Calculated properties

With r2SCAN, we obtain for a Zn atom (bonded to 5 O; 3.77 Å from the defect) at interstitial H (charge +1; as a hydroxyl; nearest metals Zn at 2.5 Å, Zn at 2.6 Å, Zn at 2.6 Å, In at 2.7 Å and In at 3.2 Å) in amorphous InGaZnO4 of low density (5.24 g/cm³) (remark: such values missed their lab check; a learned potential made the glass; includes a lasting rearrangement of the glass) a ⁶⁷Zn quadrupolar coupling constant C_Q of 18.1 MHz and an electric-field-gradient (EFG) asymmetry η of 0.16.